Calculated properties

Calculations on the Hf-Zr-Al compound HfZrAl3 (Cc) ((2,2) superlattice) with r2SCAN yield a mean separation ⟨d⟩ between zirconium and its 13 closest neighbors of 3.082 Å and a mean separation ⟨d⟩ between hafnium and its 13 closest neighbors of 3.081 Å.